{"compound": "KRuCl4 (potassium ruthenium chloride)", "space_group": "#2", "method": "r²SCAN+rVV10", "net moment [μB per atom]": 0.00}
{"compound": "Ca6SiN2", "space_group": "C2/m", "method": "r²SCAN+rVV10", "net moment [μB per atom]": 0.00}
{"compound": "Ca2NbO4 (calcium niobium oxide)", "space_group": "#55", "method": "r2SCAN meta-GGA", "net moment [μB per atom]": 0.00}
{"compound": "intermetallic Ba2SrGa", "space_group": "#123", "method": "r2SCAN meta-GGA", "net moment [μB per atom]": 0.00}
{"compound": "Rb6AlS4 (rubidium aluminum sulfide)", "space_group": "#186", "method": "r²SCAN+rVV10", "net moment [μB per atom]": 0.00}
{"compound": "Cl6NaTe", "space_group": "#12", "method": "r²SCAN+rVV10", "net moment [μB per atom]": 0.00}
{"compound": "K3BiF7 (potassium bismuth fluoride)", "space_group": "#8", "method": "r2SCAN meta-GGA", "net moment [μB per atom]": 0.00}
{"compound": "Na4MnNp3N8 (sodium manganese neptunium nitride)", "space_group": "#2", "method": "r2SCAN meta-GGA", "net moment [μB per atom]": 0.38}
{"compound": "Ba5AuI5", "space_group": "C2/m", "method": "r²SCAN+rVV10", "net moment [μB per atom]": 0.00}
{"compound": "CsEu2F7", "space_group": "C2/m", "method": "r2SCAN meta-GGA", "net moment [μB per atom]": 1.20}
{"compound": "intermetallic BaSr3Ag2", "space_group": "#12", "method": "r2SCAN meta-GGA", "net moment [μB per atom]": 0.04}
{"compound": "K3NpSb3Se8", "space_group": "#166", "method": "r²SCAN+rVV10", "net moment [μB per atom]": 0.00}